Crystal; Space group; Case; Functional; Remark; E_form [eV]
Fe4Co3PtNi2; Amm2; neutral missing Pt atom (V_Pt), 50-atom cell, from the pure elements; r2SCAN meta-GGA; doubtful: it includes the strain energy of another functional's geometry; 1.84
Sr2Rh3PdGe4; P-4m2; neutral Ge vacancy (site 1 of 3), 30-atom cell, from the pure elements; DFT (PBEsol); -; 1.81
NaIrPb2O6; R3; neutral Na vacancy, 40-atom cell, from the pure elements; PET-OMat-S (machine-learned potential); -; 3.10
NbIn; I4/mmm; neutral missing Nb atom (V_Nb), 24-atom cell, Nb-rich; r2SCAN meta-GGA; -; 1.65
In5Ga3Te8; I4/mmm; neutral Te on the Ga site (Te_Ga) (site 1 of 2), 32-atom cell, from the pure elements; PET-OMat-S (machine-learned potential); -; 0.36
HfTiSi4; Pmma; neutral Si on the Ti site (Si_Ti), 48-atom cell, from the pure elements; PET-MAD-S 1.6 (machine-learned potential); -; 4.65
In4AlAs4Sb; I-4m2; neutral In on the As site (In_As) (next to 4 In), 30-atom cell, from the pure elements; SG4; doubtful: it includes the strain energy of another functional's geometry; 2.03
CuSO4; P-42c; neutral Ar interstitial, 24-atom cell, from the pure elements; DFT (PBEsol); -; 1.73
Pb3Zr2TiO9; Amm2; neutral missing Zr atom (V_Zr), 30-atom cell, from the pure elements; HSE06 hybrid DFT; doubtful: it includes the strain energy of another functional's geometry; 13.86
Nb3C2; R-3c; neutral missing Nb atom (V_Nb), 40-atom cell, C-rich; r2SCAN+SOC; doubtful: it includes the strain energy of another functional's geometry; 3.55
Y3AgIn3Ge2; P31m; neutral missing In atom (V_In), 27-atom cell, from the pure elements; HSE06 hybrid DFT; doubtful: it includes the strain energy of another functional's geometry; 0.85
Ga4AlAs2Sb3; Cm; neutral Ga-on-Sb antisite (site 2 of 3), 30-atom cell, from the pure elements; HSE06 hybrid DFT; doubtful: it includes the strain energy of another functional's geometry; 1.90
Hf4S3Se3Te2; P3m1; neutral missing Hf atom (V_Hf) (site 1 of 4), 36-atom cell, from the pure elements; rev-vdW-DF2; -; 7.07
Fe3In; P63/mmc; neutral In vacancy, 24-atom cell, In-rich; MS1; doubtful: it includes the strain energy of another functional's geometry; 2.73
WMo3Se8; Imm2; neutral W on the Mo site (W_Mo) (site 1 of 2), 24-atom cell, from the pure elements; MACE-MPA-0 (machine-learned potential); doubtful: it includes the strain energy of another functional's geometry; 0.33
Sc4Ru2GaSn; R-3m; neutral missing Sn atom (V_Sn), 32-atom cell, from the pure elements; r2SCAN meta-GGA; -; 1.35